Calculated properties

When perovskite SrZrO3:Bi,Li (1 Bi_Sr + 1 Li_Sr per 8 f.u.) (lowest in energy of the configurations tested, no applied stress, space group Pm, referred to pseudocubic axes a ≤ b ≤ c) is calculated with PBEsol on r2SCAN+rVV10 geometries (remark: not checked against measurements), the mean Born effective charge of Sr along a is 2.43 e, the mean Born effective charge of Sr along b is 2.51 e, the mean Born effective charge of Sr along c is 2.56 e, the mean Born effective charge of Li along a is 1.19 e, the mean Born effective charge of Li along b is 1.26 e and the mean Born effective charge of Li along c is 1.02 e.
We ran PBEsol on r2SCAN+rVV10 geometries on perovskite-type SrZrO3 in which tantalum replaces 1 of the zirconium atoms and nitrogen replaces 1 of the oxygen atoms in 8 formula units (zero-stress geometry in P1, lowest-energy atomic arrangement found, axes chosen so that a_pc ≤ b_pc ≤ c_pc) (remark: not checked against measurements) and found that its mean Born effective charge of Sr along a is 2.47 e, its mean Born effective charge of Sr along b is 2.51 e, its mean Born effective charge of Sr along c is 2.52 e, its mean Born effective charge of Zr along a is 6.00 e, its mean Born effective charge of Zr along b is 5.99 e and its mean Born effective charge of Zr along c is 6.10 e.